First-principles data

1. ZnMg2Cd3Se5Te in Cm: DFT-r2SCAN energy relative to the composition-weighted average of Cd3Zn3Se5Te and Cd3Mg3Se5Te in their Cm forms 10.19 meV/atom